Ca2In(100) [Pnma] was studied in r2SCAN, where its E_surf equals 0.6 J/m2.
Within r2SCAN, Fe6CoGe [I4/mmm] is found to have a B0 of 174 GPa.